DFT results

crystal & symmetry & case & method & remark & result \\
\hline
Cs₂Sr₂PAs & P4mm & Si substituting for As, 25% Si & TPSS & doubtful & calculated maximum gap around the Fermi energy 0.528 eV \\
NbV7B8 & C2 & - & PBEsol & - & DOS within ~0.4 eV of EF 0.354 states/eV per atom; ΔH_mix relative to VB (I41/amd) and NbB (I41/amd) 30.48 meV per atom \\
ScHf5Si4 & P4/m & neutral Hf vacancy (6-fold site), 40-atom cell, from the pure elements & HSE06 & doubtful: it includes the strain energy of another functional's geometry & E_form 3.90 eV \\
wurtzite-derived Zn₂PN₃ & - & Se substituting for P, 1 in 6 & LDA & doubtful: it includes the strain energy of another functional's geometry & ΔE_sub 6.90 eV \\
Pd₇Sn₇Pb & Pm & - & r2SCAN & doubtful: the cells may differ in a second way, such as a distortion that only some of them made, so their differences needn't come from the stated change & mean Pb–neighbor distance (5 nearest neighbors) 2.846 Å \\
MgAl₂GeN₄ & Amm2 & - & r2SCAN & - & mean atomic volume 11.1 A^3/atom \\
MgZrPd₂ & Fm-3m & (110) surface plane, 11.4 Å film & r2SCAN & - & mean nearest-neighbour distance 2.741 Å; vertical distance between the film's topmost and bottommost nuclei 9.422 Å; shortest interatomic distance 2.686 Å \\
Hg3ZnSe2Te2 & Pm & As substituting for Te (next to 4 Hg), 1 in 8 & LDA & doubtful: it includes the strain energy of another functional's geometry & ΔE_sub 0.60 eV \\
Au₅Sn₄ & I4/m & - & OFR2 & doubtful: it includes the strain energy of another functional's geometry & E_f -0.03 eV per atom \\
Mg2C3 & Pnnm & - & HSE06 & - & calculated maximum gap around the Fermi energy 2.447 eV; calculated electronic gap between occupied and empty levels 2.447 eV \\
CsRbSb₂S₄ & C2 & neutral Sb vacancy (2-fold site), 32-atom cell & HSE06 & doubtful: a hybrid seldom loses a moment, so this one has probably kept a false state from its start & calculated maximum gap around the Fermi energy 1.967 eV; calculated electronic gap between occupied and empty levels 0.000 eV; total magnetic moment per cell 0.000 μB; largest single-site spin moment (m_max) 0.000 μB \\
Pd₃AgCu₂ & P4/mmm & neutral Cu vacancy, 24-atom cell, from the pure elements & r2SCAN & - & E_form 1.42 eV \\
Sc2Si3 & Fdd2 & Zr substituting for Sc, 1 in 12 & SevenNet-l3i5 (machine-learned potential) & - & ΔE_sub -0.25 eV \\
Hf5Se6Te4 & Cm & sheet, 2 layers & HSE12s & doubtful: this k-mesh is coarse for a metal & conduction band minimum below the vacuum level 4.86 eV \\
CoNi₂Zn & R-3m & (10-10) surface plane, 3.6 Å film & r2SCAN & - & E_vac − EF 4.66 eV \\
Na2PtS2 & Immm & (010) surface, 6.6 Å film & r2SCAN & - & surface energy σ 0.36 J m-2 \\